Simulation summary

1. TaAs in I41md, free-standing 0.59 nm thick (001) film, 4 atomic layers, unlike faces with the top one Ta-terminated: RPBE on rescaled r2SCAN geometries (remark: this method missed its lab check on elements' work functions) average work function of the top and bottom surfaces 4.24 eV
2. the aqueous cleavage of the Al-N bond of Al(OH)2(H2O)-NHAl(OH)2(H2O) (a cluster model of AlN) by water, 3 further explicit waters, in pure water, hydrolysis: DLPNO-CCSD(T)/CBS//B3LYP-D4 plus ωB97M-V/SMD solvation (remark: this method missed its lab check; the metal has fewer neighbors than in many solids, so may react far more easily than its film; the metal may hold too few waters; ωB97M-V's barriers on metals are below measured ones; forms with a further bridge, which can be much lower, were left out) Δ‡G at 25 °C (greatest increase from the reactants or any preceding local minimum) 64.7 kJ/mol, lg(k/s⁻¹) per bond from Eyring theory in pure H2O at 25 °C 1.5
3. H_i in a-In-Ga-Zn-O (In:Ga:Zn = 3:1:2), q = -1, O–H group with O–Zn = 2.09 Å, O–In = 2.20, 2.33 Å, H···O = 1.99 Å to the next O: r2SCAN (remark: a learned potential made the glass; this method's wavenumbers just missed their lab check) harmonic wavenumber of the O–H stretching mode 3403 cm^-1, bond length d(O-H) 0.984 Å, net Bader charge of H 0.60 e
4. diamond-cubic germanium, substitutional beryllium dopant (BeGe), at the measured lattice, charge -2, atom: Ge with 1 Be at 2.24 Å and 3 Ge at 2.46 Å, 2.2 Å from the defect: r2SCAN ΔSCF (remark: such values missed their lab check; one k-point can split like atoms by about 0.3 eV) Ge 2p core-level shift relative to the perfect crystal -0.89 eV, Ge 2p initial-state CLS vs. defect-free bulk -0.92 eV, core-hole screening component of the germanium 2p XPS chemical shift vs. the defect-free crystal 0.03 eV
5. wurtzite-type AlN with scandium substituted on 16.7% of the cation sites, (0001) film, biaxial strain ε = -2%, one quasi-random cation arrangement in an Al$_{40}$Sc$_8$N$_{48}$ cell: LDA (remark: the same calculation in r2SCAN+rVV10 missed its lab check) square of the thickness-mode electromechanical coupling factor k$_t$ 7.6 %
6. β-phase Si$_3$N$_4$(0001) with surface group densities of 6.0 nm⁻² (NH$_2$) and 6.0 nm⁻² (NH), reaction N-TaCl4* + NH3 → N-TaCl3(NH2)* + HCl (co-reactant's ligand exchange; following N-H* + TaCl5 → N-TaCl4* + HCl; the grafted Ta is bonded to one N of the surface; one surface proton has also moved), 1.50 nm² supercell: r2SCAN+rVV10 (remark: not checked against measurements) binding energy before reaction (negative if bound) -0.92 eV, E$_{rxn}$ at the most stable site found (separated products vs. separated reactants) 0.88 eV
7. splitting of a free InBr$_3$(CO) molecule into neutral InBr$_2$(CO) and Br fragments: ωB97M-V//ωB97X-D3(BJ) (remark: not checked against measurements) bond cleavage energy at 0 K 3.23 eV
8. one Na adatom on unsupported graphene with one missing C atom, under 2% biaxial tension: HSE06+rVV10 on r2SCAN+rVV10 geometries (remark: the same calculation in r2SCAN+rVV10 missed its lab check; the saddle is unconfirmed) saddle-point energy for permeation relative to the free atom 2.73 eV
9. gaseous MoH2Cl3⁻, triplet, anion of: trichlorodihydridomolybdenum: ωB97X-D3(BJ) centre-to-ligand Mo–H distance 1.658 Å, shortest Mo–Cl bond length (central atom to ligand) 2.320 Å, longest Mo–Cl distance from the central atom to a ligand 2.395 Å, smallest angle between two Mo–Cl bonds at the same Mo atom 93 deg, largest Cl–Mo–Cl bond angle 126 deg, minimum Cl-Mo-H angle 83 deg
10. the gas-phase dissociation InH(OH)⁻ → InH + OH⁻: ωB97M-V//ωB97X-D3(BJ) (remark: not checked against measurements) 0 K dissociation energy 2.43 eV
11. cubic tantalum carbide in No. 225, F bound to the C vacancy, F adjacent to 6 Ta and 12 C, including the cost of creating the C vacancy, relative to gas-phase F$_2$ and pure carbon: PBEsol on rescaled r2SCAN geometries (remark: not checked against measurements) energy of solution ΔE$_{sol}$ (ZPE not included) -1.36 eV, solution energy including r2SCAN zero-point energy -1.36 eV
12. Al substituting for Ir at the metastable form of the coincidence interface of IrAl(110) with O-terminated α-quartz SiO2(0001), one antisite atom per 1.27 nm², matched at 10:6 surface cells, rotated by 0°, SiO2 strained by 1.4% and -0.6%: RPBE (remark: not checked against measurements; an idealized interface, with no sites tried inside the SiO2; the partner has distorted; the clean interface may be only metastable) E$_{seg}$ at the most stable segregation site, relative to a substitutional site in bulk IrAl (negative if bound) -5.08 eV
13. Pnma Rh2Si(010) with a flat, clean surface, p(1×1) cell: LAK + Boltzmann transport (remark: the same calculation in r2SCAN missed its lab check on pure metals) complement of the specularity parameter, 1 - p (0 for specular scattering) 0.465, resistivity increase due to surface scattering times film thickness, per surface, for thick films, averaged over the direction of current flow 11.14 μΩ cm nm, resistivity increase due to surface scattering times film thickness, per surface, for thick films carrying current along [100] 15.66 μΩ cm nm, resistivity increase due to surface scattering times film thickness, per surface, for thick films carrying current along [001] 6.68 μΩ cm nm, degree of diffuse electron scattering 1 - p without relaxation (0 when purely specular) 0.487, dρ/d(1/t) per surface in the thick-film limit for specularity parameter p = 0 23.96 μΩ cm nm
14. wurtzite aluminum nitride, germanium-for-aluminum substitution (GeAl), charge -1, defect conc. 1E20 cm-3, w/o free-carrier scattering: HSE06 (partly with r2SCAN force constants) + T-matrix and Boltzmann transport (remark: the same calculation in r2SCAN missed its lab check on dopants that give free carriers; the defect's scattering is probably a little low) 300 K lattice thermal conductivity k$_{⊥c}$ 105 W/m·K, c-axis lattice thermal conductivity κ$_L$ at 300 K 106 W/m·K
15. adsorbed TMA on clean tungsten (110), non-dissociative adsorption, θ = 0.88 nm⁻²: vdW-DF2 (remark: the same calculation in r2SCAN+rVV10 missed its lab check; counts from the monomer, though the vapour can be largely dimers; at best metastable, as a reacted form is lower in r2SCAN+rVV10) E$_{ads}$ (negative for stable adsorption) -0.82 eV
16. ZnEt2 adsorbed on θ-TaN(0001), with a full layer of NH in the places of the next N, non-dissociative adsorption, θ = 1.12 nm⁻²: r2SCAN+rVV10 (remark: an idealized termination) shortest non-bonded adsorbate Zn to surface H distance 2.65 Å
17. amorphous InGaZnO$_4$ network, reaction Zn-O + HF → Zn-F + H-O of one molecule with one Zn-O bond, at one 2.08 Å bond picked as typical, with the attacked Zn bonded to 5 O, and the leaving O to 3 Zn and 1 In at angles of 86°, 110° and 116° to the bond, before the molecule comes: r2SCAN+rVV10 (remark: a learned potential made the glass) Bader charge on the attacked Zn atom 1.33 e, net atomic charge of the leaving O from Bader analysis -1.26 e
18. MgAl2 in I41/amd: PBEsol (remark: not checked against measurements) aa component of the squared intraband plasma frequency, (ħω_p,aa)² 82.1 eV², c-axis Drude plasma energy squared 72.8 eV²
19. reaction SiO(OH)$_2$(g) + e⁻ → Si(OH)$_2$⁺(g) + O⁻(g) + e⁻: r2SCAN-D4//ωB97X-D3(BJ) (remark: not checked against measurements) thermochemical threshold E$_{th}$(0 K) 13.18 eV
20. wurtzite Al0.75Sc0.25N with B on 12.5% of the cation sites, stress-free, one quasi-random Al30Sc12B6N48 cell: PBEsol (remark: the same calculation in r2SCAN+rVV10 missed its lab check) square of the thickness-mode electromechanical coupling factor k$_t$ 24.6 %
21. the aqueous oxidation of the Si-H bond of SiH-H on an edge of a ten-atom cage cut from silicon and capped with H, as on a (100) face (a cluster model of silicon) by H2O2, 3 further explicit waters, etchant at 1 mol/L, multistep oxidation: r2SCAN-D4/SMD//B3LYP-D4 (remark: this method missed its lab check) relative Gibbs energy of the pre-reactive complex (25 °C, separated reactants as zero) 30.1 kJ/mol, ΔG$_{IM}$ relative to the sum of the isolated reactants (adduct intermediate, T = 25 °C) 87.0 kJ/mol, G(TS2) − G(separated reactants) at 25 °C (TS2: H–O formation, Si–H and O–O cleavage) 94.2 kJ/mol, ΔG$_{PC}$ relative to isolated reactants (T = 25 °C) -389.1 kJ/mol
22. bare Mo(110) slab, Cl atom (bonded to Al) of intact adsorbed AlCl3, surface coverage 0.89 nm⁻²: r2SCAN ΔSCF on r2SCAN+rVV10 geometries (remark: not checked against measurements; at best metastable, as a reacted form is lower) initial-state Cl 2p3/2 chemical shift referenced to Al-bonded Cl in the free AlCl$_3$ molecule, after adding the surface's pre-adsorption work function -1.06 eV
23. loss of O⁻ from WOF$_4$ on gas-phase electron attachment to leave neutral WF$_4$: r2SCAN-D4//ωB97X-D3(BJ) (remark: not checked against measurements) thermochemical threshold E$_{th}$(0 K) 6.03 eV
24. CH$_3$C(ads) on Al$_3$Ti(110) with Al termination: rev-vdW-DF2 (remark: this method missed its lab check) formation energy relative to CH$_4$(g) and H$_2$(g) 1.90 eV